V_S near the a-HfO$_2$/1L-WS$_2$ interface (1.5 Å from interface 2 on the monolayer WS$_2$ side, 3-fold W-coordinated site) was studied in HSE06+D3(BJ) (remark: one site in one model; one charge is only metastable; this method missed its lab check), where its vertical level above valence band of monolayer WS2 (charge -1 to -2) equals 2.40 eV, its relaxation energy after the vertical transition from charge -1 to -2 equals 0.23 eV, its vertical level above valence band of monolayer WS2 (charge -2 to -1) equals 1.93 eV, its relaxation energy after the vertical transition from charge -2 to -1 equals 0.24 eV and its total mass-weighted displacement, -1/-2 equals 6.9 amu^½ Å.